Simulation summary

Within PBE, NiCuAl2 [P4/mmm] is found to have a lattice parameter a of 2.934 Å and a lattice constant c of 5.892 Å. Within PBEsol, Al substituting for Hg in PrHg2Cd [Fm-3m] (12.5% Al) (remark: not the ground state) is found to have a lattice parameter a of 7.174 Å, an average distance from the impurity site to the 8 nearest atoms of 3.073 Å and a ΔV/V (per-atom volumes) of -1.161 %.